BeMg₂O₃ (space group Imm2) | r2SCAN+D3(BJ)-ATM | static εr: 8.2
CsBaSbBr6 (space group P312) | r2SCAN meta-GGA | orientationally averaged electronic relative permittivity εr,∞: 2.966 | polarization-averaged long-wavelength refractive index: 1.722 | birefringence Δn (ne − no): -0.102